- BO<sub>3</sub>Sb (P-1, No. 2): HSE06 computed min. direct gap 4.23 eV, computed SOC-corrected band gap 3.95 eV, computed minimum direct band gap with spin-orbit coupling 4.21 eV
- Cs<sub>2</sub>F<sub>7</sub>KMg<sub>2</sub> (I4/mmm, No. 139): HSE06 computed min. direct gap 8.84 eV, computed SOC-corrected band gap 8.60 eV
- C18H18O5 (C2): HSE06 computed min. direct gap 4.01 eV, computed SOC-corrected band gap 3.79 eV
- La<sub>4</sub>MnSe<sub>7</sub> (Cm, No. 8): r2SCAN+rVV10 computed min. direct gap 1.22 eV
- AuCl<sub>6</sub>Cs<sub>2</sub>Mn (I4/mmm, No. 139): HSE06 computed min. direct gap 1.29 eV, computed SOC-corrected band gap 1.18 eV
- CsCuS<sub>6</sub> (P-1, No. 2): HSE06 computed min. direct gap 2.03 eV, computed SOC-corrected band gap 1.85 eV [measured: band gap 2.2 eV]
- TlLaS2 (R-3m): HSE06 computed min. direct gap 3.20 eV, computed SOC-corrected band gap 2.57 eV, computed minimum direct band gap with spin-orbit coupling 3.04 eV
- Pt<sub>2</sub>S<sub>3</sub>Sr (P4<sub>1</sub>2<sub>1</sub>2, No. 92): r²SCAN computed min. direct gap 1.72 eV, computed SOC-corrected band gap 1.49 eV
- Am<sub>2</sub>CoFeO<sub>6</sub> (P2<sub>1</sub>/c, No. 14): r2SCAN+U computed min. direct gap 0.44 eV, computed SOC-corrected band gap 0.15 eV
- B<sub>2</sub>BaCdO<sub>5</sub> (C2, No. 5): HSE06 computed min. direct gap 4.91 eV, computed SOC-corrected band gap 4.53 eV
- CuNd2RbS4 (Cmcm, no. 63): HSE06 (remark: 4f levels left out) computed min. direct gap 1.90 eV
- NiO<sub>4</sub>PRb (R-3, No. 148): HSE06 computed min. direct gap 5.39 eV
- BaMgNbO<sub>6</sub>Y (P1, No. 1): HSE06 computed min. direct gap 5.15 eV, computed SOC-corrected band gap 5.01 eV
- half-Heusler AuSnY: r²SCAN computed min. direct gap 1.09 eV, computed SOC-corrected band gap 0.00 eV
- As<sub>2</sub>PtRb<sub>2</sub> (Cmcm, No. 63): HSE06 computed min. direct gap 1.20 eV, computed SOC-corrected band gap 1.15 eV, computed minimum direct band gap with spin-orbit coupling 1.17 eV
- CoFe<sub>2</sub>(AsO<sub>4</sub>)<sub>2</sub>(OH)<sub>2</sub>·4H<sub>2</sub>O (P2<sub>1</sub>/c, No. 14): HSE06 computed min. direct gap 3.00 eV
- Pu2H2IBr3 (P3m1): HSE06 computed min. direct gap 2.94 eV
- CsK<sub>2</sub>LaO<sub>8</sub>V<sub>2</sub> (P2<sub>1</sub>/m, No. 11): HSE06 computed min. direct gap 5.35 eV, computed SOC-corrected band gap 5.33 eV
- AgCl<sub>6</sub>Na<sub>2</sub>Y (R3, No. 146): r2SCAN+rVV10 computed min. direct gap 4.27 eV
- LiSr2TcH6 (P-3m1): HSE06 computed min. direct gap 2.91 eV, computed SOC-corrected band gap 2.74 eV
- Ge<sub>2</sub>MgO<sub>7</sub>Sr<sub>2</sub> melilite: GW (G0W0 from r2SCAN) computed min. direct gap 6.77 eV, spectral weight of the quasiparticle peak at the VBM 0.78, Z<sub>CBM</sub> 0.85, computed SOC-corrected band gap 6.66 eV, computed minimum direct band gap with spin-orbit coupling 6.76 eV
- F<sub>6</sub>MoRbZn (Imma, No. 74): HSE06 computed min. direct gap 3.84 eV
- Er(OH)3 (P63/m): HSE06 (remark: 4f levels left out) computed min. direct gap 5.51 eV
- AlBa<sub>3</sub>Sb<sub>3</sub> (Cmce, No. 64): HSE06 computed min. direct gap 0.98 eV, computed SOC-corrected band gap 0.80 eV, computed minimum direct band gap with spin-orbit coupling 0.80 eV